DFT results

formula	symmetry	case	theory	remark	surface energy [J/m2]
(100)-oriented PtFe2Ta surface	I-4m2, No. 119	3.7 Å slab	HSEsol	doubtful: it includes the strain energy of another functional's geometry	2.75